DFT results

SrZn5 [F-43m], on the lattice of SrAg5 by DFT (PBEsol) => density of states N(E) averaged over approximately E_F ± 0.2 eV 0.394 states/eV per atom, elastic modulus C11 7.40 GPa, elastic modulus C12 44.51 GPa, elastic modulus C44 -10.26 GPa
orthorhombic Ni4CoFe5 [Cmmm] by SevenNet-l3i5 (machine-learned potential) => G_VRH 70.17 GPa, polycrystalline Young's modulus (Hill) 189.1 GPa, Poisson's ratio from the Hill-averaged bulk and shear moduli 0.347, longitudinal wave velocity of the polycrystalline aggregate 5.963 km s⁻¹, transverse sound velocity v_t of the polycrystalline aggregate 2.883 km s⁻¹, Θ_D (elastic) 430.3 K
cubic RuTi3 [Fm-3m] by MN15-L (remark: doubtful) => density of states N(E) averaged over approximately E_F ± 0.2 eV 0.675 states/eV per atom, average Fermi velocity 4.109 10⁵ m/s, spin polarisation near the Fermi level -24.39 %, largest single-site spin moment (m_max) 1.417 μ_B
tetragonal Ir2ScHf [P4_2/mmc], [100] axis strained uniaxially by +3.6% by DFT (PBEsol) (remark: doubtful: the cells may differ in a second way, such as a distortion that only some of them made, so their differences needn't come from the stated change) => density of states N(E) averaged over approximately E_F ± 0.4 eV 0.557 states/eV per atom